Computed values

The etch step (*O)SiF3 + HF(g) + NH3(g) → *OH + NH3(g) + SiF4(g) (HF breaking the last Si-O back bond, with NH3 as the proton's relay; once the site has reacted with 2 HF) on amorphous SiO2 with a surface concentration of 1.4 free –OH sites/nm² (four-coordinate Si site, Si-F = 1.56/1.57/1.58 Å and Si-O = 1.59 Å in the initial state, 1.59 Å bond dissociates, 1.45 nm² periodic cell) was studied in r2SCAN+rVV10 (remark: one patch of a glass that a learned potential made; one site of one small amorphous model; the surface is metastable, as it has a lower form), where its ZPE correction to the coadsorption energy of both molecules before reaction equals 0.15 eV and its ZPE contribution to the overall reaction energy (reactants and products both separated) equals 0.06 eV.